Computed values

formula & system & theory & result \\
\hline
gas-phase protonolysis TS for Rh(CH$_2$CHCH$_2$)(CO)$_2$ + CH$_3$SH → Rh(CH$_3$S)(CO)$_2$ + CH$_3$CHCH$_2$ & singlet path & ωB97X-D3(BJ) & r_Rh–C (breaking bond) 2.25 Å; Mayer bond order of the scissile rhodium–carbon bond 0.65; r_H–S (breaking bond) 1.59 Å; Mayer bond order of the scissile hydrogen–sulfur bond 0.52; length of the forming Rh–S bond 2.35 Å; Mayer bond order of the forming Rh-S bond 0.65 \\
transition structure for formation of Rh(CH$_2$CHCH$_2$)$_2$(C$_2$H$_5$) and Zn(CH$_2$CHCH$_2$)(C$_2$H$_5$) via gas-phase ligand exchange of Rh(CH$_2$CHCH$_2$)$_3$ with Zn(C$_2$H$_5$)$_2$ & singlet path & ωB97X-D3(BJ) & r_Rh–C (breaking bond) 2.14 Å; Mayer bond order of the scissile rhodium–carbon bond 1.66; r_Zn–C (breaking bond) 2.25 Å; Mayer bond order of the scissile zinc–carbon bond 0.37; length of the forming Rh–C bond 2.38 Å; Mayer bond order of the forming Rh-C bond 0.49 \\
gas-phase protolysis Rh(CH2CHCHCH2)Cp + CH3C(O)OH → Rh(CH2CHCHCH2)(CH3C(O)O) + CpH & - & ωB97X-D3(BJ) & d(Rh-C) for the reacting bond of reactant 1 2.20 Å; Mayer bond order in reactant 1 of the Rh–C bond involved in the reaction 1.89; Hirshfeld atomic charge on rhodium in reactant 1 0.34 e; second reactant's reacting H–O bond length 0.97 Å; Mayer bond order (MBO) of the reactive H–O bond in the second reactant 0.95 \\